| Compound | Symmetry | Case | Theory | Remark | Result |
|---|---|---|---|---|---|
| Laves phase KBi2 | - | (311) surface | r2SCAN | - | surface energy σ 0.2 J m⁻² |
| Nb2Co2InSb | P-4m2 | - | HSE06 | - | theoretical band gap E_g 0.6 eV |
| Zr3S4 | R3m | no spin | r2SCAN | - | mass per unit volume 4.71 g/cm³; density of states at the Fermi level 1.336 per eV per atom |
| orthorhombic Sc3SeS2 | Fddd | - | r2SCAN | - | mean atomic volume 19 Å3/atom |
| orthorhombic Ba4InO | Cmcm | - | vdW-DF3-opt2 | - | mean atomic volume 36 Å3/atom |
| scheelite-type SrMoO4 | I41/a | - | G0W0 with spin-orbit coupling | - | theoretical band gap E_g 6.2 eV |
| tetragonal Ta7Fe17Ga8 | I4mm | double counting: fixed, bands: r2scan, kelvin: 600 | r2SCAN+DMFT at 600 K with a fixed double counting, paramagnetic, with an assumed rate for phonons | sensitive to the assumed scattering | paramagnetic-state thermoelectric power at 600 K from dynamical mean-field theory -86 μV K⁻¹ |
| orthorhombic RhSn3 | Cmce | - | r2SCAN | - | 300 K resistivity of 8-nm-wide square nanowires calculated with the r²SCAN functional 42.1 μΩ·cm |
| rhombohedral B2OS2 | R3m | - | HSE06 | - | theoretical band gap E_g 4.2 eV |
| YSc2ON2 | P3m1 | - | r2SCAN | - | modulus of elasticity in shear 132 GPa; Young's modulus of elasticity 321 GPa |
| BeTa2SiO8 | I-4m2 | temperature: 300 | Boltzmann equation in PET-MAD, on a structure that the potential relaxed and DFT didn't | - | average lattice thermal conductivity at 300 K from the Boltzmann transport equation with a machine-learned potential 14.78 W/mK; BTE-calculated κ_latt in the direction of easiest heat flow at 300 K (ML interatomic potential) 15.30 W/mK; MLIP-BTE phonon thermal conductivity at 300 K, minimised over all directions 14.52 W/mK; max/min LTC anisotropy at 300 K (MLIP-BTE) 1.05; direction-averaged LTC in the isotopically pure limit at 300 K (MLP-based phonon BTE) 14.80 W/mK; mode-averaged relative phonon linewidth ⟨Γ/ω⟩ (MLFF + BTE, 300 K) 1.26 % |
| paraelectric lithium niobate | - | (11-26) surface | r2SCAN | perhaps lowered by a distortion | surface energy σ 1.1 J m⁻² |
| Fe4Sb2O9 | Pbam | - | r2SCAN+U | - | ΔE_f -1.6 eV atom⁻¹ |
| orthorhombic EuBe8As2P4 | Immm | - | r2SCAN+rVV10 | the magnetic order is undecided | largest atomic magnetic moment 6.89 Bohr magnetons; magnetization 0.37 T; energetic preference for ferromagnetism over the lowest-lying alternative ordering 0.0 meV per magnetic atom |
| tetragonal SrLaMn2Sn2 | P4mm | double counting: fixed, bands: r2scan, kelvin: 600, wavelength: 5000 | r2SCAN+DMFT at 600 K with a fixed double counting, paramagnetic, from the conductivity under 0.5 eV | - | plasma energy from the DMFT conductivity integrated up to 0.5 eV 2.05 eV |
| rhombohedral Na2Ca2N | R-3m | - | r2SCAN+rVV10 | - | magnetic moment 0.0 μ_B/atom |
| TlSn2TeSe2 | Imm2 | - | r2SCAN | - | mass per unit volume 6.71 g/cm³; E_coh 3.00 eV atom⁻¹; density of states at the Fermi level 0.237 per eV per atom |
| monoclinic Pd3P4S2 | P21/c | wavelength: 630, thickness: 500, diameter: 5, bias: 0, gap: HSE06, bands: semilocal, shift: 0.17 | HSE06, with r2SCAN's spin-orbit correction and a shift set by hand | with an input set by hand | theoretical bandgap of the photodiode absorber 1.81 eV |
| rhombohedral Ti6CrFe14Si7 | R-3 | - | r2SCAN | - | mean atomic volume 11 Å3/atom |
| tetragonal AgZnPSe4 | I-4 | (211) surface | r2SCAN+rVV10 | - | surface energy σ 0.4 J m⁻² |
| Li3Y3Te2O12 | Ia-3d | - | HSE06 | - | mean atomic volume 12 Å3/atom |
| orthorhombic NaW3O8 | Pmma | - | r2SCAN, for the best-conducting or the mean polarisation | - | lowest plasmon energy (best-conducting or mean polarization) 2.76 eV |
| trigonal TaNbN2 | P3m1 | - | r2SCAN | - | bulk modulus B_0 346 GPa |
| cubic Pd3S4 | Pm-3n | - | r2SCAN | - | mass per unit volume 5.31 g/cm³; E_coh 3.58 eV atom⁻¹; density of states at the Fermi level 0.62 per eV per atom |